First-principles data

compound, symmetry, system, theory, remark, result, lab value
Au2Cu, P-3m1, -, DFT (PBE), -, average DOS within approximately ±0.2 eV of the Fermi level 0.283 states/eV per atom; mean Fermi speed 11.49 10⁵ m/s, -
1T-TaS2, -, "freestanding sheet, 4-layer-thick film", PBE+D3(BJ), -, average DOS within approximately ±0.2 eV of the Fermi level 0.487 states/eV per atom, -
BaAu2, "P6/mmm, hexagonal", -, DFT (PBE), doubtful, average DOS within approximately ±0.2 eV of the Fermi level 0.312 states/eV per atom, -
TaNbW3, I4mm, "(110) surface, 6.8 Å film", DFT (PBEsol), -, average DOS within approximately ±0.2 eV of the Fermi level 1.060 states/eV per atom, -
TiN, -, "slab cut parallel to the (110) plane, ca. 8 Å thick, outermost titanium exchanged for zirconium", PBE+rVV10L, -, average DOS within approximately ±0.2 eV of the Fermi level 0.560 states/eV per atom, -
La2AgCuSi2, P-6m2, "(11-20) surface, 6.4 Å film", DFT (PBEsol), -, average DOS within approximately ±0.2 eV of the Fermi level 0.819 states/eV per atom, -
ZnGeSb2, "P-4m2, tetragonal", "freestanding sheet, 2-layer-thick film", rev-vdW-DF2, -, average DOS within approximately ±0.2 eV of the Fermi level 0.368 states/eV per atom, -
orthorhombic PtSi(010) surface, -, film thickness 3.6 Å, DFT (PBEsol), -, average DOS within approximately ±0.2 eV of the Fermi level 0.620 states/eV per atom, -
Ta3CN2(010) surface, "Amm2, orthorhombic", film thickness 13.5 Å, DFT (PBEsol), -, average DOS within approximately ±0.2 eV of the Fermi level 0.363 states/eV per atom, -
CaZn2Si2, Imm2, "(100) surface, 4.1 Å film", DFT (PBE), doubtful, average DOS within approximately ±0.2 eV of the Fermi level 0.342 states/eV per atom, -
CoNi6(100) surface, "C2/m, monoclinic", film thickness 14.9 Å, vdW-DF, -, average DOS within approximately ±0.2 eV of the Fermi level 1.372 states/eV per atom; spin polarization near the Fermi level -76.64 %; largest single-site spin moment (m_max) 1.662 Bohr magnetons, -
dhcp Co, "P6_3/mmc, hexagonal", -, rVV10, -, average DOS within approximately ±0.2 eV of the Fermi level 0.955 states/eV per atom; mean Fermi speed 3.128 10⁵ m/s; spin polarization near the Fermi level -67.27 %; largest single-site spin moment (m_max) 1.638 Bohr magnetons, "Co (phase not stated): ordered moment = 1.71 μB (for Co, net of 3d and 4s parts, neutron diffraction)"
VSnSe4, "P2/m, monoclinic", "freestanding sheet, 2-layer-thick film", optB88-vdW, -, average DOS within approximately ±0.2 eV of the Fermi level 0.491 states/eV per atom; spin polarization near the Fermi level 51.57 %; largest single-site spin moment (m_max) 0.943 Bohr magnetons, -
HfSnS2Te2, "Pm, monoclinic", "freestanding sheet, 1-layer slab", PBE+D3(BJ), -, average DOS within approximately ±0.2 eV of the Fermi level 0.238 states/eV per atom, -
Fe2Ni3, -, "slab cut parallel to the (100) plane, ≈7-Å-thick layer, film plane {211} in the underlying cubic frame, outermost Ni exchanged for Co", r2SCAN meta-GGA, -, average DOS within approximately ±0.2 eV of the Fermi level 0.904 states/eV per atom; spin polarization near the Fermi level -66.87 %; largest single-site spin moment (m_max) 3.069 Bohr magnetons, -
MoPt2-type VNi2(110) surface, -, film thickness 10.2 Å, DFT-LDA, -, average DOS within approximately ±0.2 eV of the Fermi level 0.916 states/eV per atom, -
WC-type NbN(11-20) surface, "P-6m2, hexagonal", film thickness 7.3 Å, rev-vdW-DF2, -, average DOS within approximately ±0.2 eV of the Fermi level 0.551 states/eV per atom, -
ZrTiSi2(010) surface, "Pmc2_1, orthorhombic", film thickness 15.5 Å, DFT (PBE), -, average DOS within approximately ±0.2 eV of the Fermi level 0.646 states/eV per atom, -
CuO, P42/mmc, "(101) surface, 7.6 Å film", BLYP, -, average DOS within approximately ±0.2 eV of the Fermi level 0.722 states/eV per atom, -
AuCuFe2Bi2, -, "slab cut parallel to the (001) plane, ca. 8 Å thick, outermost bismuth exchanged for antimony", DFT (PBEsol), -, average DOS within approximately ±0.2 eV of the Fermi level 1.169 states/eV per atom; spin polarization near the Fermi level -74.36 %; largest single-site spin moment (m_max) 2.779 Bohr magnetons, -
MgPb, -, "slab cut parallel to the (100) plane, ~11 Å thick, indexed on the ordered crystal's axes, outermost Mg replaced by Zn", DFT (PBEsol), -, average DOS within approximately ±0.2 eV of the Fermi level 0.430 states/eV per atom, -
Li2GaPTe, -, "(110) film, about 10 Å thick (on the ordered crystal's own axes), with Cu for the outermost Li", revPBE, doubtful, average DOS within approximately ±0.2 eV of the Fermi level 0.330 states/eV per atom, -
Ta2TiC3(001) surface, "Immm, orthorhombic", film thickness 18.8 Å, DFT (PBE), -, average DOS within approximately ±0.2 eV of the Fermi level 0.337 states/eV per atom, -
CoSn2(101) surface, "I4/mcm, tetragonal", film thickness 10.2 Å, r2SCAN+rVV10, -, average DOS within approximately ±0.2 eV of the Fermi level 0.672 states/eV per atom, -